Calculated properties

wurtzite-phase ZnO(0001) ALD starting surface with 5.6 bridging hydroxyls (OH) per nm², reaction O-GaEt2* + H2O → O-GaEt(OH)* + C2H6 (co-reactant's ligand exchange; following O-H* + GaEt3 → O-GaEt2* + C2H6; the grafted Ga is bonded to one O and one OH of the surface), 1.08 nm² supercell by r²SCAN+rVV10 (remark: the polar slab has an unscreened field) -> zero-point vibrational energy (ZPVE) correction to the adsorption energy of the reactant before it reacts 0.14 eV, zero-point vibrational energy (ZPVE) correction to the reaction energy between separated reactants and separated products 0.10 eV